DFT results

LaCeBr6 (P-6) (+2% uniaxial strain along [11-20]) was studied in PBE+D3(BJ)+U, where its net spin moment equals 0.12 Bohr magnetons per atom.

RhCo (R-3m) (ε<sub>biax</sub> = +2.4% in the (11-20) plane) was studied in LAK, where its net spin moment equals 1.55 Bohr magnetons per atom.

Within PBE, Li<sub>2</sub>MnCoAs<sub>2</sub> (P-4m2) (+1.6% uniaxial deformation along [100]) (remark: doubtful) is found to have a net spin moment of 0.24 Bohr magnetons per atom.

TmLi2In (Fm-3m) was studied in PW91, where its net spin moment equals 0.37 Bohr magnetons per atom.

Fe<sub>3</sub>Co<sub>2</sub>Mn (P-3m1) was studied in vdW-DF2, where its net spin moment equals 2.21 Bohr magnetons per atom.

BaFe<sub>2</sub>TiO<sub>6</sub> (P4/mmm) was studied in PBEsol (remark: doubtful), where its net spin moment equals 0.49 Bohr magnetons per atom.

Within LAK, Mg<sub>7</sub>V (I4/mmm) (ε<sub>biax</sub> = +2.4% in the (110) plane) is found to have a net spin moment of 0.00 Bohr magnetons per atom.

CdMnSSe (R3m) (ε<sub>biax</sub> = +2% in the (0001) plane) was studied in PBEsol, where its net spin moment equals 0.00 Bohr magnetons per atom.

MnPbO<sub>3</sub> (R-3c) (2.5 GPa) was studied in PBE, where its net spin moment equals 0.60 Bohr magnetons per atom.

Within LDA, ScBiFe<sub>2</sub>O<sub>6</sub> (R3) (spin-polarized, FM) is found to have a net spin moment of 0.59 Bohr magnetons per atom.

CdCl2-type CoCl2 (R-3m) (+1.6% uniaxial strain along [11-20], other dimensions held) was studied in vdW-DF-cx, where its net spin moment equals 1.00 Bohr magnetons per atom.

Within PBEsol, NiFe (R-3m) ((0001) biaxial strain, ε<sub>∥</sub> = +1.5%, ε<sub>⊥</sub> = 0) is found to have a net spin moment of 1.59 Bohr magnetons per atom. Experimentally, unstrained Fe0.5Ni0.5 (alloy, Fm-3m) has a saturation moment per atom of 1.56 μB (single crystal, 300 K, disordered, volume magnetization).

Within AM05, Ba<sub>2</sub>ZrRuO<sub>6</sub> (P4/mmm) (remark: not the ground state; doubtful) is found to have a net spin moment of 0.00 Bohr magnetons per atom.

Within r²SCAN, CoPtNiAl (Pmmm) is found to have a net spin moment of 0.53 Bohr magnetons per atom.

NiPd (C2/m) was studied in r²SCAN, where its net spin moment equals 0.56 Bohr magnetons per atom.

Ni4Zn (R-3m) (-2.4% uniaxial strain along [0001], other dimensions held) was studied in PBE (remark: doubtful), where its net spin moment equals 0.33 Bohr magnetons per atom.